H adatom on Rh(211) was studied in rev-vdW-DF2 (remark: this method missed its lab check), where its formation energy (against H2(g)) equals -0.56 eV.
Within hybrid DFT (HSE06), interstitial hydrogen in low-density amorphous InGaZnO4 (5.24 g/cm³) (mean over 3 sites with 1 In + 1 Ga + 1 Zn around the hydroxyl's O, Fermi level at the conduction band minimum, against ½H2) (remark: a learned potential made the glass; not checked against measurements) is found to have a formation energy (charge +1) of -0.55 eV.
interstitial H near the monoclinic HfO2(001)/amorphous SiO2 interface (5.6 Å into the monoclinic HfO2 from interface 2, bonded to 1 O at charge +1, bonded to 3 Hf at charge -1, Fermi level at the VBM of monoclinic HfO2, against H2 molecules) was studied in hybrid DFT (HSE06) (remark: one site in one model; the H stays a proton, with its electrons on the stack's own atoms; not checked against measurements), where its formation energy (charge 0) equals 2.69 eV.
Within r2SCAN+rVV10//rev-vdW-DF2, Ru(C2H5)Cp adsorbed on Ru(0001) (remark: the same calculation in rev-vdW-DF2 missed its lab check) is found to have a formation energy (against Ru(s), CH4(g) and H2(g)) of 6.75 eV.
CH3NCH(ads) on Al3Sc(111) with Al/Sc termination was studied in optB88-vdW//rev-vdW-DF2 (remark: the same calculation in rev-vdW-DF2 missed its lab check), where its formation energy (against CH4(g), NH3(g) and H2(g)) equals 1.50 eV.
CH(ads) on CoAl(110) with Al/Co termination was studied in optB88-vdW//rev-vdW-DF2 (remark: the same calculation in rev-vdW-DF2 missed its lab check), where its formation energy (against CH4(g) and H2(g)) equals 0.93 eV.
Within rev-vdW-DF2, Ti(CH3)2Cp adsorbed on N/Ti-terminated TiN(100) (remark: this method missed its lab check) is found to have a formation energy (against Ti(s), CH4(g) and H2(g)) of 4.64 eV.
interstitial oxygen in amorphous indium zinc oxide (In:Zn = 2:1) (at a site where it rests at charge 0 as a peroxide ion, with O bonded to In at 2.20 Å, In at 2.26 Å, and O bonded to In at 2.18 Å, In at 2.26 Å, In at 2.31 Å, Fermi level at the conduction band minimum, against ½O2) was studied in DD-PBE0 (remark: a learned potential made the glass; not checked against measurements, and a related check on crystals missed; one site in one model), where its formation energy (charge 0) equals 0.74 eV and its formation energy (charge -2) equals -0.46 eV.
Within HSE06 (relaxed in HSE06), an interstitially incorporated O2 molecule in amorphous indium-zinc oxide (In:Zn molar ratio of 1:3) (at a site beside a void where it rests at charge 0 as a triplet O2 molecule, with O bonded to no metal, and O bonded to Zn at 2.30 Å, Fermi level at the conduction band minimum, against O2 gas) (remark: a learned potential made the glass; not checked against measurements, and a related check on crystals missed; without dispersion; one site in one model) is found to have a formation energy (charge 0) of 1.52 eV, a formation energy (charge -1) of 0.93 eV and a formation energy (charge -2) of 0.56 eV.
interstitial F in a non-crystalline In-Ga-Zn mixed oxide (In:Ga:Zn = 2:1:2 by moles of metal) (at a site where it rests at charge -1 as a fluoride ion, with F bonded to In at 2.14 Å, In at 2.19 Å, Fermi level at the conduction band minimum, against ½F2) was studied in DD-PBE0 (remark: a learned potential made the glass; not checked against measurements; one site in one model), where its formation energy (charge -1) equals -3.56 eV.
Within RPBE//rev-vdW-DF2, adsorbed Nb(CH3)2Cl on Si-terminated NbSi2(10-12) (remark: the same calculation in rev-vdW-DF2 missed its lab check; the surface itself rearranges) is found to have a formation energy (against Nb(s), CH4(g), HCl(g) and H2(g)) of 0.23 eV.
Within rev-vdW-DF2, adsorbed SiI2CH2CHCH2 on Si-terminated CoSi2(111) (remark: this method missed its lab check) is found to have a formation energy (against CH4(g), SiH4(g), HI(g) and H2(g)) of -0.27 eV.